Crystal  Symmetry  Method  Remark  Result
PbBaCl  R-3m, no. 166  rev-vdW-DF2  -  elastic constant C44 19.95 GPa; Poisson's ratio (Hill average) 0.306
NbBaSbO$_6$  P312, no. 149  PET-OMAD-S (machine-learned potential)  -  elastic constant C44 34.29 GPa; Poisson's ratio (Hill average) 0.307; longitudinal speed of sound in a polycrystal 5.144 km/s; transverse speed of sound in a polycrystal 2.715 km/s; elastic Debye temperature 360.5 K
SnGe$_4$Si  P3m1, no. 156  PET-OMAD-S (machine-learned potential)  -  elastic constant C44 27.77 GPa; Poisson's ratio (Hill average) 0.276; Vickers hardness (empirical estimate) 4.864 GPa; longitudinal speed of sound in a polycrystal 4.555 km/s; transverse speed of sound in a polycrystal 2.532 km/s; elastic Debye temperature 290.7 K
AlCsS$_2$  R-3m, no. 166  MACE-MPA-0 (machine-learned potential)  -  elastic constant C44 29.15 GPa; Poisson's ratio (Hill average) 0.268; longitudinal speed of sound in a polycrystal 4.679 km/s; transverse speed of sound in a polycrystal 2.635 km/s; elastic Debye temperature 304.3 K
Sc$_2$MgSiO$_6$  P-6m2, no. 187  SevenNet-0 (machine-learned potential)  -  elastic constant C44 100.7 GPa; Poisson's ratio (Hill average) 0.387
NbHf$_2$Ge$_2$  P4/mbm, no. 127  MACE-MPA-0 (machine-learned potential)  -  elastic constant C44 112.3 GPa; Poisson's ratio (Hill average) 0.240; longitudinal speed of sound in a polycrystal 5.057 km/s; transverse speed of sound in a polycrystal 2.958 km/s; elastic Debye temperature 373.0 K
Bi$_3$In$_7$As$_2$Sb$_2$  R3m, no. 160  PET-MAD-S 1.6 (machine-learned potential)  -  elastic constant C44 18.24 GPa; Poisson's ratio (Hill average) 0.292; longitudinal speed of sound in a polycrystal 3.309 km/s; transverse speed of sound in a polycrystal 1.792 km/s; elastic Debye temperature 183.1 K
Al$_2$Ru$_3$Mn  P4/mmm, no. 123  SevenNet-l3i5 (machine-learned potential)  not the ground state  elastic constant C44 83.05 GPa; Poisson's ratio (Hill average) 0.334; longitudinal speed of sound in a polycrystal 6.193 km/s; transverse speed of sound in a polycrystal 3.096 km/s; elastic Debye temperature 435.4 K